| Crystal | Symmetry | System | Theory | Remark | Result | expt. |
|---|---|---|---|---|---|---|
| cubic zirconium disulphide | Fd3̄m, #227 | - | HSE06 hybrid DFT | - | theoretical VBM–CBM gap 1.24 eV | ZrS2 (P-3m1): band gap 1.82 eV |
| ZrNbCN | Pmma | - | r2SCAN+rVV10 | - | mean density of states in a window of roughly ±0.2 eV centred on EF 0.213 states/eV per atom | - |
| tetragonal Ti₃NbIn₂ | P4/mmm, #123 | under an applied pressure of 10 GPa | r2SCAN meta-GGA | without LO-TO splitting | ω_max(Γ) 278 1/cm | - |
| tetragonal YZrSb | P4/nmm, #129 | - | r2SCAN+rVV10 | - | mean density of states in a window of roughly ±0.2 eV centred on EF 0.841 states/eV per atom | - |
| tetragonal Ta₃Pd₂ | I4/mmm, #139 | (001) in-plane biaxial strain of +1% | r2SCAN meta-GGA | - | mean density of states in a window of roughly ±0.2 eV centred on EF 0.678 states/eV per atom; mean in-plane stress (negative in compression) 2.824 GPa | - |
| tetragonal CaMgSn | P4/nmm, #129 | - | r2SCAN meta-GGA | - | length of lattice vector a 4.624 Å; unit cell dimension c 7.709 Å; D_calc 3.689 g/cm^3; mean nearest-neighbour (NN) spacing 3.054 Å; average bond length from Sn to its 9 closest atoms 3.168 Å | - |
| orthorhombic Ta₂NbAsP₂ | Amm2, #38 | uniaxially strained by -1% along [001] | LAK | - | theoretical VBM–CBM gap 0.00 eV | - |
| trigonal Bi₄As₂S₃ | P3̄m1, #164 | - | HSE06+D3 | - | length of lattice vector a 4.088 Å; unit cell dimension c 16.40 Å; D_calc 7.570 g/cm^3; mean nearest-neighbour (NN) spacing 2.802 Å | - |
| rhombohedral ordered Cd₀.₆Mg₀.₄Te | R3m, #160 | - | DFT (PBEsol) | without LO-TO splitting | ω_max(Γ) 268 1/cm | - |
| rhombohedral ordered Mg₀.₂Hg₀.₆Zn₀.₂Te | R3m, #160 | uniaxially strained by -1.2% along [112̄0] | HISS | - | volume per atom 33.0 A^3/atom | - |
| monoclinic CSi₂Ge₂ | Cm, #8 | - | r2SCAN meta-GGA | - | mean density of states in a window of roughly ±0.2 eV centred on EF 0.050 states/eV per atom | - |
| tetragonal LaPt₂Ge₂ | I4/mmm, #139 | - | PET-OMAD-S (machine-learned potential) | - | lowest zone-center optical phonon frequency (negative if imaginary) 26.55 1/cm | - |
| monoclinic Ba₂AuIn₃ | Cm, #8 | under an applied pressure of 4 GPa | PET-OMat-S (machine-learned potential) | - | lowest zone-center optical phonon frequency (negative if imaginary) 49.68 1/cm | - |
| antiperovskite Sr₃SnO | - | - | PBE0 | - | theoretical VBM–CBM gap 0.85 eV | - |
| monoclinic ordered Cu₂Al₀.₅Ga₀.₅S₃ | Cm, #8 | (001) in-plane biaxial strain of +2.4%, no out-of-plane cell relaxation | DFT (PBEsol) | - | mean density of states in a window of roughly ±0.4 eV centred on EF 0.526 states/eV per atom; elastic strain energy 12.65 meV/atom; mean in-plane stress (negative in compression) 4.495 GPa | - |
| tetragonal Mo₂H | I4₁/amd, #141 | - | DFT (PBEsol) | doubtful | phonon contribution to the basal-plane electrical resistivity at 300 K 82.66 μΩ·cm; ρc (phonon-limited, 300 K) 95.47 μΩ·cm; EPC constant λ 1.749; electron mean free path at 300 K 1.232 nm | - |
| cubic NbCd₃ | Pm3̄m, #221 | - | RPA@PBEsol | doubtful: it includes the strain energy of another functional's geometry | formation energy per atom 0.05 eV per atom | - |
| LaAgAlIn | F-43m | - | r2SCAN meta-GGA | - | formation energy per atom -0.31 eV per atom | - |
| IrRh7 | Fm-3m | - | HSE03 | - | mean density of states in a window of roughly ±0.2 eV centred on EF 0.989 states/eV per atom | - |
| rhombohedral indium gallium zinc oxide | R3m, #160 | uniaxially strained by +0.75% along [11̄00] | DFT (PBEsol) | without LO-TO splitting | ω_max(Γ) 626 1/cm | - |
| trigonal Hf₂ZrTaN₄ | P3m1, #156 | - | MACE-MPA-0 (machine-learned potential) | - | volume per atom 11.5 A^3/atom | - |
| CaS3 | Aea2 | -2.25% biaxial strain in the (001) plane, other dimensions held | DFT (PBEsol) | - | elastic strain energy 7.171 meV/atom; mean in-plane stress (negative in compression) -2.532 GPa | - |
| cubic TiIrCuGa | F4̄3m, #216 | - | DFT-LDA | - | mean density of states in a window of roughly ±0.2 eV centred on EF 0.810 states/eV per atom; avg. Fermi velocity vF 2.895 10⁵ m/s | - |
| rhombohedral mercury monoxide | R3m, #160 | lattice fixed to that of CdO | DFT (PBEsol) | without LO-TO splitting | ω_max(Γ) 393 1/cm | - |
| α-anhydrous magnesium sulfate | - | - | DFT-LDA | doubtful: it includes the strain energy of another functional's geometry | formation energy per atom -2.33 eV per atom | formation enthalpy -1284.9 kJ/mol (298 K) |
| LiZn2GaS4 | I-42m | at 15 GPa | DFT-LDA | - | volume per atom 16.1 A^3/atom | - |
| orthorhombic ScInTe₃ | Cmc2₁, #36 | - | DFT-LDA | - | theoretical lowest direct bandgap 0.433 eV | - |
| rhombohedral Ti₂Hf₅C₇ | R3m, #160 | - | B3LYP | - | volume per atom 15.3 A^3/atom | - |
| rhombohedral ordered Cd₀.₅Zn₀.₅Al₂O₄ | R3m, #160 | - | N12-SX | - | theoretical VBM–CBM gap 4.47 eV | - |
| L12 Ni₃Ge | - | (111) in-plane biaxial strain of -1.5% | HSE06 hybrid DFT | doubtful: the average over energy may be far from the value at the Fermi level itself, and can even change the other way | mean density of states in a window of roughly ±0.2 eV centred on EF 0.346 states/eV per atom | - |
| rhombohedral Sr₂PtNi₃ | R3̄m, #166 | - | HSE06 hybrid DFT | without LO-TO splitting | ω_max(Γ) 188 1/cm | - |
| Ca2Y2AgAuTe6 | Amm2 | +1% biaxial strain in the (001) plane | r2SCAN meta-GGA | - | longest Te bond length in the first coordination shell 3.317 Å; strain perpendicular to the (001) plane -0.820 % | - |